crystal, symmetry, method, result
rhombohedral Sr3Au2In7, R-3m, r2SCAN, Bader partial charge averaged over Sr sites 1.33 e; Bader partial charge averaged over Au sites -0.97 e; Bader partial charge averaged over In sites -0.29 e
Mg3PdIn3Ge2, P-62m, r2SCAN, Bader partial charge averaged over Mg sites 1.58 e; Bader partial charge averaged over Pd sites -1.62 e; Bader partial charge averaged over In sites 0.05 e; Bader partial charge averaged over Ge sites -1.63 e
cubic NaBa4Sb3O12, Im-3m, r2SCAN, Bader partial charge averaged over Na sites 0.88 e; Bader partial charge averaged over Ba sites 1.60 e; Bader partial charge averaged over Sb sites 2.99 e; Bader partial charge averaged over O sites -1.35 e
monoclinic C15H15ClO6, P21, r2SCAN+rVV10, Bader partial charge averaged over C sites 0.42 e; Bader partial charge averaged over H sites 0.07 e; Bader partial charge averaged over O sites -1.18 e; Bader partial charge averaged over Cl sites -0.26 e
hexagonal thallous arsenate, P63, r2SCAN, Bader partial charge averaged over Tl sites 0.73 e; Bader partial charge averaged over As sites 2.75 e; Bader partial charge averaged over O sites -1.23 e
orthorhombic Zn5Ga4Al, Pmmn, r2SCAN, Bader partial charge averaged over Zn sites -0.08 e; Bader partial charge averaged over Ga sites -0.13 e; Bader partial charge averaged over Al sites 0.92 e
LiPaAsN, P4/nmm, r2SCAN, Bader partial charge averaged over Li sites 0.85 e; Bader partial charge averaged over Pa sites 2.38 e; Bader partial charge averaged over As sites -1.71 e; Bader partial charge averaged over N sites -1.52 e
orthorhombic indium monochloride, Cmcm, r2SCAN+rVV10, Bader partial charge averaged over In sites 0.75 e; Bader partial charge averaged over Cl sites -0.75 e